{"formula": "gamma-tellurium(IV) oxide", "case": "Te vacancy defect, in the growth that favours it most", "xc": "r2SCAN with HSE06 band edges", "midgap formation energy [eV]": 2.87}